| formula | space group | theory | result |
|---|---|---|---|
| LiCu2UCl8 | P-1 | r2SCAN+U shifted to the HSE06 gap | calculated absorption onset relative to the band gap 0.00 eV; direct optical absorption onset E_onset at 10 μm⁻¹ 1.77 eV; direct contribution to the absorption coefficient at 589 nm 13 per μm; ideal solar conversion efficiency of a 0.5 micron thick PV cell without phonon-assisted absorption 27.2 % |
| C2H5Cu2N5O5S | P21/c | r2SCAN+rVV10 shifted to the HSE06 gap | direct optical absorption onset E_onset at 1 μm⁻¹ 3.27 eV; calculated absorption onset relative to the band gap 0.02 eV; direct optical absorption onset E_onset at 10 μm⁻¹ 3.46 eV; direct contribution to the absorption coefficient at 589 nm 0.00 per μm; ideal solar conversion efficiency of a 0.5 micron thick PV cell without phonon-assisted absorption 2.4 % |
| Y4CuGa12 | Im-3m | DFT (r2SCAN) | mean atoms-in-molecules (AIM) charge on Y 1.54 e; mean atoms-in-molecules (AIM) charge on Cu -0.32 e; mean atoms-in-molecules (AIM) charge on Ga -0.49 e |
| Ca3Mg4Au4 | Immm | DFT (r2SCAN) | imaginary part of the interband dielectric function at 0.5 eV 101; imaginary part of the interband dielectric function at 0.75 eV 76; imaginary part of the interband dielectric function at 1 eV 47; imaginary part of the interband dielectric function at 1.25 eV 31; imaginary part of the interband dielectric function at 1.5 eV 22; imaginary part of the interband dielectric function at 2 eV 9.7 |